Simulation summary

* CoPdNi (1 0 0) surface [C2/m, monoclinic], 15.9 Å film: r²SCAN+rVV10 electron work function 4.67 eV
* Ru₄RhAl₅, slab model of the (110) surface, about 9 Å thick ({310} on the underlying cubic axes), with Ga for the outermost Al: HSE06 hybrid DFT calculated E_gap 0.00 eV